Calculated properties

DFT-PBEsol predicts that the lithium manganese rhodium oxide LiMnRhO₄ in Imma, No. 74 (+2% uniaxial strain along [100]) has a V/N of 10.2 Å³/atom.
DFT (LDA) gives the indium gallium sulfide InGaS₃ in Cm, No. 8 (+0.75% biaxial strain in the (010) plane) a V/N of 20.6 Å³/atom.
DFT-PBE gives the magnesium zinc oxide MgZn₅O₆ in P3m1, No. 156 a V/N of 12.4 Å³/atom.
DFT-PBE predicts that ZrWN2 in P-6m2 has a V/N of 12.9 Å³/atom.